r²SCAN gives rhombohedral hafnium tungsten cobalt silicide Hf2W4Co6Si (#166) a magnetic moment per atom of 0.00 Bohr magnetons per atom.
r²SCAN+DMFT at 600 K with a fixed double counting predicts that orthorhombic lithium lanthanum iron carbide LiLa7Fe6C14 (#38) (double counting: fixed, bands: r2scan, kelvin: 600) has a relative DMFT spectral weight of the magnetic ions at the poorer gap edge (taken as 0 for no gap or a gap set by a wide band) of 0.00 %.
r²SCAN predicts that tetragonal intermetallic SrRhAl (#139) has an average volume per atom of 26.9 Å^3/atom.
r²SCAN+U+rVV10 predicts that monoclinic nickel tin oxide Ni3SnO5 (#15) has a magnetic moment per atom of 0.00 Bohr magnetons per atom.
r²SCAN+U gives rhombohedral chromium ruthenium technetium oxide CrRuTcO6 (#146) a computed bandgap energy of 0.34 eV.
diffusion Monte Carlo on cohesion (with LDA's fixed nodes, against r²SCAN+rVV10) predicts that orthorhombic SO2 (sulfur(IV) oxide) (#41) has a change in cohesive energy on going from DFT to diffusion QMC of -0.22 eV per atom.
B3LYP predicts that monoclinic Dy2Ti2O7 (dysprosium dititanate) (#12) (remark: 4f levels left out) has a computed bandgap energy of 5.86 eV.
HSE06 gives BiFeO3 (R-3) a maximum local moment m_max of 3.69 μB, a net magnetization of 0.00 T and a min(E_non-FM) − EFM of -309 meV per magnetic atom. As measured, BiFeO3 (R3c) has an ordered moment of 3.75 μB (for Fe) and a saturation magnetisation of 0.03213 T (298 K, weak ferromagnetism of thin film, fields up to 10 kOe, VSM).
r²SCAN+rVV10 gives trigonal gallium tin arsenide GaSn3As5 (#156) a volumetric mass density of 5.67 g cm⁻³, an E_hull (compound itself excluded from the hull) of 75 meV atom⁻¹, a cohesive energy Ec of 3.28 eV per atom and a total DOS at the Fermi energy of 0.06 per eV per atom.
the RPA on the volume (on r²SCAN's orbitals) predicts that rhombohedral intermetallic Ca2Ni7 (#166) has a RPA equilibrium volume of 14.38 Å^3/atom.
r²SCAN+U predicts that CaAgVO4 (Cmcm) (no spin) has a ΔEf of -2.35 eV per atom.
r²SCAN predicts that monoclinic yttrium copper oxide YCu3O6 (#12) has a ΔEf of -1.35 eV per atom.